Q: What does a dielectric-dependent hybrid + spin-orbit coupling give for KNbO3/K0.5Na0.5Ta0.75Nb0.25O3 on K0.5Na0.5Ta0.75Nb0.25O3(001) (remark: this method failed a lab check: barrier for electrons)?
A: The CBO (K0.5Na0.5Ta0.75Nb0.25O3 − KNbO3) is 0.538 eV.

Q: What does HSE06 with r²SCAN's spin-orbit shift give for BiTeCl on ZrSe3?
A: The calculated bandgap of ZrSe3 is 1.22 eV and the calculated bandgap of BiTeCl is 1.54 eV.